First-principles data

At the DFT-r2SCAN level, orthorhombic iridium monosilicide (Pnma) (structure type MnP, b < a < c, shear plane (100), shear direction [010], all other σij = 0) shows a strain energy (at 17.5% shear strain) of 91.2 meV/atom.
At the DFT-r2SCAN level, tetragonal pentamolybdenum trisilicide (I4/mcm) (W₅Si₃-type crystal, [001] shear loading on (110), cell otherwise free to relax) shows a strain energy (at 1.4% shear strain) of 1.0 meV/atom, a strain energy (at 3.5% shear strain) of 6.2 meV/atom, a strain energy (at 7% shear strain) of 24.5 meV/atom, a strain energy (at 10.5% shear strain) of 53.7 meV/atom, a strain energy (at 14% shear strain) of 92.6 meV/atom and a strain energy (at 17.5% shear strain) of 139.2 meV/atom.
At the DFT-r2SCAN level, orthorhombic nickel germanide (Pnma) (structure type MnP, lattice parameters b < a < c, [010] tensile test under uniaxial stress conditions) shows a strain energy (at 1% tensile strain) of 0.5 meV/atom, a strain energy (at 2.5% tensile strain) of 3.0 meV/atom, a strain energy (at 5% tensile strain) of 11.7 meV/atom, a strain energy (at 7.5% tensile strain) of 25.9 meV/atom, a strain energy (at 8.8% tensile strain) of 35.0 meV/atom and a strain energy (at 10% tensile strain) of 45.3 meV/atom.
At the DFT-r2SCAN level, cubic niobium nitride (Fm3̄m) (uniaxial deformation normal to the (110) planes, Poisson effect suppressed) (remark: in r2SCAN the structure is unstable, or nearly so, even before it's strained) shows a strain energy (at 1.2% tensile strain) of 2.3 meV/atom, a strain energy (at 3% tensile strain) of 13.6 meV/atom, a strain energy (at 6% tensile strain) of 50.4 meV/atom, a strain energy (at 9% tensile strain) of 103.9 meV/atom, a strain energy (at 12% tensile strain) of 168.4 meV/atom and a strain energy (at 15% tensile strain) of 238.4 meV/atom.
According to DFT-r2SCAN, tetragonal diplatinum silicide (I4/mmm) (under [001] uniaxial tensile stress) (remark: past the first instability in r2SCAN) has a strain energy (at 32.5% tensile strain) of 603.1 meV/atom, a strain energy (at 35% tensile strain) of 676.9 meV/atom, a strain energy (at 37.5% tensile strain) of 751.1 meV/atom, a strain energy (at 40% tensile strain) of 825.1 meV/atom, a strain energy (at 42.5% tensile strain) of 898.8 meV/atom and a strain energy (at 45% tensile strain) of 971.7 meV/atom.
According to DFT-r2SCAN, cubic CuPd (Pm3̄m) (under [111] uniaxial tensile stress) has a strain energy (at 1% tensile strain) of 1.0 meV/atom, a strain energy (at 2.5% tensile strain) of 5.6 meV/atom, a strain energy (at 5% tensile strain) of 20.3 meV/atom and a strain energy (at 7.5% tensile strain) of 41.7 meV/atom.
At the DFT-r2SCAN level, cubic nickel disilicide (Fm3̄m) (C1 fluorite lattice, fully relaxed shear along [110] on the (001) plane) shows a strain energy (at 21% shear strain) of 132.5 meV/atom, a strain energy (at 24.5% shear strain) of 175.1 meV/atom and a strain energy (at 28% shear strain) of 222.4 meV/atom.
At the DFT-r2SCAN level, ZrO2 (P21/c) (baddeleyite structure, axes a < b < c, β = 99°, in tension along [001], other stresses relaxed) shows a strain energy (at 8.1% tensile strain) of 51.3 meV/atom.
At the DFT-r2SCAN level, tetragonal copper dialuminide (I4/mcm) (C16 crystal, shear plane (011), shear direction [111̄], cell otherwise free to relax) shows a strain energy (at 1.4% shear strain) of 0.5 meV/atom, a strain energy (at 3.5% shear strain) of 2.7 meV/atom, a strain energy (at 5.2% shear strain) of 5.9 meV/atom, a strain energy (at 6.1% shear strain) of 7.7 meV/atom, a strain energy (at 7% shear strain) of 9.6 meV/atom and a strain energy (at 10.5% shear strain) of 19.7 meV/atom.
At the DFT-r2SCAN level, cubic silver (Fm3̄m) (under [100] uniaxial tensile stress) shows a strain energy (at 1% tensile strain) of 0.2 meV/atom, a strain energy (at 2.5% tensile strain) of 1.5 meV/atom, a strain energy (at 5% tensile strain) of 6.4 meV/atom, a strain energy (at 7.5% tensile strain) of 15.2 meV/atom and a strain energy (at 10% tensile strain) of 27.7 meV/atom.
At the DFT-r2SCAN level, cubic aluminum phosphide (F4̄3m) (under [110] uniaxial tensile stress) shows a strain energy (at 1% tensile strain) of 0.9 meV/atom, a strain energy (at 2.5% tensile strain) of 5.3 meV/atom, a strain energy (at 5% tensile strain) of 20.3 meV/atom, a strain energy (at 7.5% tensile strain) of 43.7 meV/atom, a strain energy (at 10% tensile strain) of 74.3 meV/atom and a strain energy (at 12.5% tensile strain) of 110.9 meV/atom.
According to DFT-r2SCAN, ZrN (Fm-3m) (in tension along [111], other stresses relaxed) has a strain energy (at 15% tensile strain) of 260.5 meV/atom and a strain energy (at 17.5% tensile strain) of 350.4 meV/atom.
According to DFT-r2SCAN, cubic indium arsenide (F4̄3m) ([111] compression with full transverse and shear relaxation) has a strain energy (at 12% compressive strain) of 121.2 meV/atom, a strain energy (at 14% compressive strain) of 163.1 meV/atom, a strain energy (at 16% compressive strain) of 210.2 meV/atom and a strain energy (at 18% compressive strain) of 262.1 meV/atom.